* (1 0 0)-oriented Sc4TiO4Se4 surface (C2/m), d_slab = 13.1 Å: MACE-MPA-0 (machine-learned potential) E_surf 0.67 J/m^2